tetrataenite (FeNi) (under uniaxial strain of +3% in the [001] direction) was studied in PBEsol, where its lowest optical-branch frequency at the BZ center (negative for an imaginary mode) equals 200.3 cm-1.
tetragonal K3SbNb2O9 (P4/mmm, no. 123) was studied in LDA, where its directionally averaged hole effective mass (harmonic mean) equals 1.401 m_e.
hexagonal InNa2BC2 (P-6m2, no. 187) was studied in PET-MAD-S 1.6 (machine-learned potential), where its lowest optical-branch frequency at the BZ center (negative for an imaginary mode) equals -179.1 cm-1.
cubic Ru3Ta (Pm-3m, no. 221) was studied in LDA, where its volume per atom equals 14.0 Å3/atom.
A sheet of PbHgBr4 (on the lattice of CdHgBr4) was studied in HSE06@PBE, where its calculated lowest direct band-gap energy E_dir equals 3.263 eV.
Within r2SCAN, tetragonal aluminium niobate (I-4m2, no. 119) (lattice parameters set to ScNbO4 values) is found to have a calculated band gap of 2.14 eV.
Within PBEsol, tetragonal Ta2LiRbO6 (P4/mmm, no. 123) is found to have a volumetric mass density of 7.247 g/cm^3, a mean nearest-neighbour distance of 2.152 angstrom, a unit-cell parameter a of 5.631 angstrom, a lattice constant c of 3.976 angstrom and an avg. NN distance at the Rb site (12 neighbors) of 2.832 angstrom.
monoclinic Zn2MgO3 (Cm, no. 8) (ε_biax = -1.2% in the (100) plane) was studied in rigid-ion Morse (force field), where its volume per atom equals 11.7 Å3/atom.
monoclinic AlInCu2O4 (C2/m, no. 12) (ε_biax = +1% in the (010) plane) was studied in PBEsol (remark: doubtful), where its directionally averaged hole effective mass (harmonic mean) equals 3.211 m_e.
Within PBE+D3(BJ), hexagonal ReMo2NbS8 (P-6m2, no. 187) (ε_biax = +1.6% in the (0001) plane) is found to have a DOS within ~0.4 eV of EF of 0.378 states/eV per atom, a spin polarization ratio near the Fermi energy of 8.58 %, a largest on-site spin moment of 0.402 Bohr magnetons, a ΔE vs. the undeformed cell of 5.773 meV/atom and a mean in-plane normal stress in the tension-positive convention of 3.607 GPa.
Within LAK, hexagonal FeSbS2Se2 (P-6m2, no. 187) (remark: not the ground state) is found to have a DOS within ~0.2 eV of EF of 0.676 states/eV per atom, a spin polarization ratio near the Fermi energy of -30.01 % and a largest on-site spin moment of 3.274 Bohr magnetons.
orthorhombic K6SbPTe8 (Amm2, no. 38) was studied in r2SCAN, where its directionally averaged hole effective mass (harmonic mean) equals 1.046 m_e.